First-principles data

r²SCAN gives Fe2Pd3Pt3 (R-3m) an E_f of -0.24 eV atom⁻¹.